Simulation summary

crystal	space group	system	theory	remark	result
m-HfO₂	-	La–C defect pair (La_Hf–C_O), on the O site with 3 Hf neighbours at a mean 2.08 Å, net spin 1 μB at charge +2 and 2 μB at charge +1, in a metastable form at charge +1	DD-r2SCAN	it has rearranged away from the named sites; one charge is never the lowest (negative U); such values missed their lab check	emission width at 0 K (electron capture at charge +2) 0.50 eV
4H-SiC	P63mc	P on C's site next to a vacancy of C, on the quasi-cubic site of C and the quasi-cubic site of C, net spin 0 μB at charge +3 and 1 μB at charge +2	DFT-r2SCAN	the pair isn't bound at some charges; such values missed their lab check	emission width at 0 K (electron capture at charge +3) 0.38 eV
α-Al₂O₃	-	Mo-on-Al substitution, net spin 1 μB at charge -2 and 0 μB at charge -3	DFT-r2SCAN	one charge would lose its carrier to a band; such values missed their lab check	emission width at 0 K (hole capture at charge -3) 0.71 eV